{"compound": "Ga2SbS4", "space_group": "No. 87", "system": "(100) facet, 10.8 Å thick", "method": "rev-vdW-DF2", "D(E) averaged from about 0.2 eV below to about 0.2 eV above EF [states/eV per atom]": 0.656}
{"compound": "Ag3In", "space_group": "No. 59", "system": "(001) facet, 15.3 Å thick", "method": "WC", "D(E) averaged from about 0.2 eV below to about 0.2 eV above EF [states/eV per atom]": 0.274}